Calculations on YVO4 (100) (I4_1/amd) covered by TaSi2 (10-10) (P6_422) with r²SCAN+rVV10 yield a minimum interfacial distance of 1.96 angstrom and a dipole potential step across the interface of -0.79 eV.

With r²SCAN+rVV10, we obtain for Cu2O (110) (Pn-3m) covered by BaPd (010) (Cmcm) a minimum interfacial distance of 2.40 angstrom and a dipole potential step across the interface of -1.57 eV.

With r²SCAN+rVV10, we obtain for InI (010) (Cmcm) covered by NbN (100) (Fm-3m) a minimum interfacial distance of 3.07 angstrom and a dipole potential step across the interface of 0.05 eV.

With r²SCAN+rVV10, we obtain for CuBSe2 (110) (I-42d) covered by NbN (10-10) (P-6m2) a minimum interfacial distance of 1.43 angstrom and a dipole potential step across the interface of 0.50 eV.

With r²SCAN+rVV10, we obtain for CsH (100) (Fm-3m) covered by Cr2AlC (0001) (P6_3/mmc) a minimum interfacial distance of 1.64 angstrom.

Calculations on R32 Ni3Se2(11-20) on Cmc21 Mg2PN3(100) with r²SCAN+rVV10 yield a minimum interfacial distance of 1.92 angstrom and a dipole potential step across the interface of 2.17 eV.

With r²SCAN+rVV10, we obtain for Cu3VSe4 (100) (P-43m) covered by Cs2TeBr6 (100) (Fm-3m) a minimum interfacial distance of 2.32 angstrom.

With r²SCAN+rVV10, we obtain for TmN (100) (Fm-3m) covered by TaSi2 (0001) (P6_422) a minimum interfacial distance of 1.86 angstrom and a dipole potential step across the interface of 1.40 eV.

Calculations on PdF4 (010) (Fdd2) covered by TlAgTe (100) (Pnma) with r²SCAN+rVV10 yield a minimum interfacial distance of 1.93 angstrom.

Calculations on Pm-3m SrMg(100) on I-42m Cu2CdGeSe4(001) with r²SCAN+rVV10 yield a minimum interfacial distance of 2.78 angstrom and a dipole potential step across the interface of -2.19 eV.

With r²SCAN+rVV10, we obtain for P63/mcm Zr5Si3(10-10) on F-43m CdTe(110) a minimum interfacial distance of 2.86 angstrom and a dipole potential step across the interface of -0.80 eV.

With r²SCAN+rVV10, we obtain for ZnV2O6 (10-1) (C2/m) covered by YPt2 (111) (Fd-3m) a minimum interfacial distance of 2.12 angstrom and a dipole potential step across the interface of -1.75 eV.

With r²SCAN+rVV10, we obtain for GdScO3 (100) (Pnma) covered by Pt2Si (112) (I4/mmm) a minimum interfacial distance of 1.74 angstrom and a dipole potential step across the interface of 2.16 eV.

With r²SCAN+rVV10, we obtain for CaGa4O7 (100) (C2/c) covered by Ir (111) (Fm-3m) a minimum interfacial distance of 2.04 angstrom and a dipole potential step across the interface of -0.01 eV.

With r²SCAN+rVV10, we obtain for CdTe (100) (F-43m) covered by TiTc (100) (Pm-3m) a minimum interfacial distance of 2.64 angstrom and a dipole potential step across the interface of 0.00 eV.

Calculations on InGaAs2 (112) (P-4m2) [zincblende (110)] covered by RhSi (110) (P2_13) with r²SCAN+rVV10 yield a minimum interfacial distance of 2.31 angstrom and a dipole potential step across the interface of 0.60 eV.